When tetragonal Al₅CoLa (P4/mmm) is calculated with DFT-r2SCAN, the phonon contribution to the basal-plane electrical resistivity at 300 K is 10.13 uOhm cm, the ρ_ph(300 K) along c is 44.33 uOhm cm, the EPC constant λ is 0.245 and the electron mean free path at 300 K is 14.34 nm.
We ran SCAN+rVV10 on rhombohedral Sn₂Ge₂SSe₃ (R3m) (remark: doubtful: the gap is so narrow that the bands may be inverted) and found that its electron effective mass is 0.31 m_e.
We ran DFT-HSE06 on Ti3TaZn2 (P-3m1) and found that its incompressibility is 134 GPa.
When KLiBe2As2 (P-3m1) is calculated with DFT-PBEsol, the calculated E_g is 1.32 eV.
We ran DFT-r2SCAN on NiCu2Sn4 (C2/m) (+2% uniaxial strain along [001], other dimensions held) and found that its density of states N(E) averaged over approximately E_F ± 0.2 eV is 0.344 states/eV per atom, its energy relative to the unstrained structure is 3.440 meV per atom and its axial stress under uniaxial loading (tensile positive) is 2.776 GPa.
When TiP-type zirconium monoarsenide (under 5 GPa pressure) is calculated with DFT-r2SCAN, the density of states N(E) averaged over approximately E_F ± 0.2 eV is 0.302 states/eV per atom.
When tetragonal ordered AlP₀.₄As₀.₆ (I-4m2) is calculated with PET-OMAD-S (machine-learned potential), the V/N is 21.9 Å³/atom.
When hexagonal Cu₄PtCa (P-6m2) is calculated with HISS+SOC, the V/N is 15.9 Å³/atom.